{"formula": "a-In2O3", "case": "In atom (bonded to 6 O; 2.05 Å from the defect) at an O vacancy (charge +2; the missing O was bonded to 3 In; nearest metals In at 2.1 Å, In at 2.2 Å, In at 2.4 Å, In at 2.8 Å and In at 3.3 Å)", "xc": "r2SCAN", "remark": "such values missed their lab check, which had only other elements; a learned potential made the glass", "quadrupole coupling constant C_Q of ¹¹⁵In [MHz]": -169, "asymmetry parameter η of the electric field gradient tensor": 0.43}
{"formula": "amorphous indium-zinc oxide (2:1 In:Zn)", "case": "In atom (with a share of the trapped electrons; neighbours O at 2.18, 2.18 and 2.21 Å; nearest metal Zn at 2.76 Å; 2.22 Å from the defect) at an O vacancy (charge 0; the missing O was bonded to 1 In and 3 Zn; nearest metals Zn at 1.9 Å, In at 2.2 Å, Zn at 2.3 Å, Zn at 2.3 Å and In at 3.3 Å)", "xc": "LAK on r2SCAN geometries", "remark": "such values missed their lab check, which had only other elements; a learned potential made the glass; includes a lasting rearrangement of the glass", "quadrupole coupling constant C_Q of ¹¹⁵In [MHz]": -256, "asymmetry parameter η of the electric field gradient tensor": 0.68}
{"formula": "amorphous indium-gallium oxide (3:1 In:Ga)", "case": "In atom (bonded to 5 O at 2.04 to 2.30 Å), quenched structure 6, no defects", "xc": "r2SCAN with semicore states", "remark": "such values missed their lab check, which had only other elements; a learned potential made the glass", "quadrupole coupling constant C_Q of ¹¹⁵In [MHz]": -205}
{"formula": "amorphous indium-zinc oxide (1:2 In:Zn)", "case": "In atom (bonded to 5 O at 2.13 to 2.20 Å), quenched structure 6, no defects", "xc": "r2SCAN with semicore states", "remark": "such values missed their lab check, which had only other elements; a learned potential made the glass", "quadrupole coupling constant C_Q of ¹¹⁵In [MHz]": 274}
{"formula": "amorphous indium-zinc oxide (5:1 In:Zn)", "case": "In atom (bonded to 5 O; 2.65 Å from the defect) at interstitial H (charge +1; as a hydroxyl; nearest metals Zn at 2.4 Å, In at 2.6 Å, In at 2.7 Å, In at 2.8 Å and Zn at 2.8 Å)", "xc": "LAK on r2SCAN geometries", "remark": "such values missed their lab check, which had only other elements; a learned potential made the glass", "quadrupole coupling constant C_Q of ¹¹⁵In [MHz]": -145}
{"formula": "amorphous InGaZnO_x (In/Ga/Zn molar ratio 3/2/1)", "case": "In atom (bonded to 5 O; 2.56 Å from the defect) at an O vacancy (charge 0; the missing O was bonded to 2 In, 1 Ga and 1 Zn; nearest metals Ga at 1.5 Å, In at 2.1 Å, In at 2.6 Å, Zn at 2.9 Å and Zn at 3.0 Å)", "xc": "HSE06 on r2SCAN geometries", "remark": "such values missed their lab check, which had only other elements; a learned potential made the glass; the sign means little, as η is near 1", "quadrupole coupling constant C_Q of ¹¹⁵In [MHz]": -343}
{"formula": "amorphous indium-zinc oxide (1:1 In:Zn)", "case": "In atom (bonded to 4 O; 3.92 Å from the defect) at an O vacancy holding one H (charge +1; as H on metal; the missing O was bonded to 3 In; nearest metals In at 1.9 Å, In at 2.3 Å, In at 2.6 Å, Zn at 3.3 Å and Zn at 3.3 Å)", "xc": "r2SCAN", "remark": "such values missed their lab check, which had only other elements; a learned potential made the glass; includes a lasting rearrangement of the glass", "quadrupole coupling constant C_Q of ¹¹⁵In [MHz]": 361, "asymmetry parameter η of the electric field gradient tensor": 0.81}
{"formula": "amorphous indium-gallium oxide (2:1 In:Ga)", "case": "In atom (bonded to 5 O at 2.04 to 2.16 Å), quenched structure 3, no defects", "xc": "LAK on r2SCAN geometries", "remark": "such values missed their lab check, which had only other elements; a learned potential made the glass", "quadrupole coupling constant C_Q of ¹¹⁵In [MHz]": 342}
{"formula": "amorphous InGaZnO_x (In/Ga/Zn molar ratio 4/1/1)", "case": "In atom (with a share of the trapped electrons; neighbours O at 2.09, 2.18, 2.19 and 2.43 Å; nearest metal Zn at 2.64 Å; 1.78 Å from the defect) at an O vacancy with one H 3.6 Å away (charge -1; as H on metal; the missing O was bonded to 2 In, 1 Ga and 1 Zn; the metals nearest to the vacant site are Zn at 1.8 Å, In at 1.8 Å, Zn at 2.5 Å, In at 2.7 Å and In at 3.5 Å)", "xc": "r2SCAN", "remark": "such values missed their lab check, which had only other elements; a learned potential made the glass; it may ionize in a larger cell; metals trap two of the electrons, and in HSE06 such forms are almost never as stable as charge +1", "quadrupole coupling constant C_Q of ¹¹⁵In [MHz]": -258, "asymmetry parameter η of the electric field gradient tensor": 0.71}
{"formula": "amorphous indium-gallium oxide (1:2 In:Ga)", "case": "In atom (bonded to 6 O; 3.98 Å from the defect) at interstitial H (charge +1; as a hydroxyl; nearest metals Ga at 2.5 Å, In at 2.6 Å, Ga at 2.7 Å, Ga at 2.8 Å and In at 3.2 Å)", "xc": "r2SCAN", "remark": "such values missed their lab check, which had only other elements; a learned potential made the glass", "quadrupole coupling constant C_Q of ¹¹⁵In [MHz]": 354, "asymmetry parameter η of the electric field gradient tensor": 0.26}
{"formula": "amorphous In-Ga-Zn oxide (In:Ga:Zn = 1:1:4)", "case": "In atom (bonded to 6 O at 2.09 to 2.52 Å), defect-free, quenched sample 6", "xc": "LAK on r2SCAN geometries", "remark": "such values missed their lab check, which had only other elements; a learned potential made the glass; the sign means little, as η is near 1", "quadrupole coupling constant C_Q of ¹¹⁵In [MHz]": 249}
{"formula": "amorphous InGaZnO_x (In/Ga/Zn molar ratio 3/1/1)", "case": "In atom (bonded to 5 O; 3.88 Å from the defect) at an O vacancy (charge +2; the missing O was bonded to 1 In, 1 Ga and 1 Zn; nearest metals In at 2.1 Å, Ga at 2.1 Å, Zn at 2.4 Å, In at 3.2 Å and Ga at 3.3 Å)", "xc": "r2SCAN", "remark": "such values missed their lab check, which had only other elements; a learned potential made the glass; the sign means little, as η is near 1", "quadrupole coupling constant C_Q of ¹¹⁵In [MHz]": -201, "asymmetry parameter η of the electric field gradient tensor": 0.93}
{"formula": "amorphous InGaZnO_x (In/Ga/Zn molar ratio 10/1/1)", "case": "In atom (bonded to 5 O at 2.04 to 2.15 Å), quenched structure 5, no defects", "xc": "r2SCAN with semicore states", "remark": "such values missed their lab check, which had only other elements; a learned potential made the glass", "quadrupole coupling constant C_Q of ¹¹⁵In [MHz]": 188}
{"formula": "amorphous InGaZnO_x (In/Ga/Zn molar ratio 2/3/1)", "case": "In atom (bonded to 5 O at 2.06 to 2.27 Å), quenched structure 6, no defects", "xc": "r2SCAN with semicore states", "remark": "such values missed their lab check, which had only other elements; a learned potential made the glass", "quadrupole coupling constant C_Q of ¹¹⁵In [MHz]": -248}